Calculated properties

Calculations on gaseous IrClBr3 (name: tribromochloroiridium) with G0W0@ωB97X-D3(BJ)//ωB97X-D3(BJ) (remark: not checked against measurements; a ground state's spin is unsure) yield an electron binding energy of occupied level 1, numbered downward from the highest with degenerate levels taken together of 9.4 eV, an electron binding energy of occupied level 2, numbered downward from the highest with degenerate levels taken together of 9.7 eV, an electron binding energy of occupied level 3, numbered downward from the highest with degenerate levels taken together of 9.9 eV, an electron binding energy of occupied level 4, numbered downward from the highest with degenerate levels taken together of 10.8 eV, an electron binding energy of occupied level 5, numbered downward from the highest with degenerate levels taken together of 11.1 eV and an electron binding energy of occupied level 6, numbered downward from the highest with degenerate levels taken together of 11.8 eV.